formula, space group, case, functional, remark, result
0.25 ML O(fcc)/Ir(111)-(2×2), -, "surface O atom (bonded to Ir, and to Nb of the adsorbate; 0.9 Å above the adsorbate-free surface's top heavy atom) beside reacted NbCl5 (split into Cl4Nb (on Ir and O) and Cl (on Ir)), adsorption density 0.98 nm⁻²", RPBE ΔSCF on r²SCAN+rVV10 geometries, "its lab check passed, but had no case like this; other products may be lower", "core-level O 1s binding energy (from the Fermi level, calibrated to one measured line) 529.92 eV"
a-SiO₂ with 4.1 surface OH sites per nm², -, "etch step (*O)SiF3 + HCl(g) + NH3(g) → *OH + NH3(g) + SiClF3(g) (HCl breaking the last Si-O back bond, with NH3 as the proton's relay; once the site has reacted with 2 HF), reacting Si initially has nearest neighbors F at 1.56, 1.57 and 1.57 Å and O at 1.60 Å and loses its bond to the one at 1.60 Å, 1.45 nm² cell", RPBE//r²SCAN+rVV10, "r2SCAN+rVV10 missed its lab check on barriers; a barrierless path may exist; a higher saddle may lie on the way; one patch of a glass that a learned potential made; one site of one small amorphous model; the saddle covers only a later part of the step; the surface is metastable, as it has a lower form", transition-state energy (relative to the separated reactants) 0.30 eV
elemental silicon, -, "pair made of substitutional Zn and substitutional Sn, ground-state configuration in each charge state", r2SCAN, -, "lowest principal value of the elastic dipole (positive if it expands the crystal) (charge -2, Fermi level at the valence band top) 6.9 eV; middle principal value of the elastic dipole (positive if it expands the crystal) (charge -2, Fermi level at the valence band top) 7.8 eV; highest principal value of the elastic dipole (positive if it expands the crystal) (charge -2, Fermi level at the valence band top) 7.8 eV"
reaction Si3H8* → SiH3SiHSiH3* + H* on Si-terminated IrSi(011) (axes b < a < c) precovered with 4.4 PF3 per nm², -, simulation cell of 1.57 nm² in the surface plane, rev-vdW-DF2, not checked against measurements; an adsorbate has partly split, reaction energy (each species adsorbed separately) -0.85 eV
non-crystalline In-Zn oxide of metal composition In:Zn = 1:1, -, "Zn atom (bonded to 4 O; 3.38 Å from the defect) at an O vacancy holding one H (charge +1; as H on metal; the missing O was bonded to 3 In; nearest metals In at 1.9 Å, In at 2.3 Å, In at 2.6 Å, Zn at 3.3 Å and Zn at 3.3 Å)", HSE06 on r²SCAN geometries, such values missed their lab check; a learned potential made the glass; includes a lasting rearrangement of the glass, quadrupole coupling C_Q of ⁶⁷Zn 22.2 MHz
reaction CH₃C(O)₂CHC(CH₂)O* + O* → CH₃C(O)₂CHC(CH)O* + OH* on the Rh(100) surface, -, -, harmonic transition-state theory on rev-vdW-DF2, this method missed its lab check on barriers, "log10 of the forward rate constant in s⁻¹ (200 °C, per site at unit coverages) -0.3; log10 of the forward rate constant in s⁻¹ (300 °C, per site at unit coverages) 2.0; log10 of the forward rate constant in s⁻¹ (400 °C, per site at unit coverages) 3.6; log10 of the backward rate constant in s⁻¹ (300 °C, per site at unit coverages) 4.1"
ruthenium monosilicide, "Pm-3m, #221", Nb diffusing interstitially, r2SCAN, -, Bader charge of Nb (at the transition state) 0.79 e; magnetic moment of Nb (at the transition state) 0 μB; relaxation volume (at the transition state) 34.4 Å³; shortest Nb-Ru distance (at the transition state) 2.22 Å; shortest Nb-Si distance (at the transition state) 2.30 Å
magnesium monoxide, -, "pair made of a Mg-site vacancy and a substitutional Na impurity at the Mg site, charge -1, spin 1, about C2v symmetry, nucleus: O with 4 Mg at 2.02 to 2.17 Å and 1 Na at 2.25 Å, with the most spin, mean of 2 alike", PBEsol on HSE06 geometries, -, isotropic ¹⁷O hyperfine coupling a -10.5 MHz; axial ¹⁷O hyperfine coupling b (A∥ = a + 2b) -37.0 MHz; quadrupole coupling eQVzz/h of ¹⁷O -9.12 MHz; net spin on the atom (in its Voronoi cell) 0.529 electrons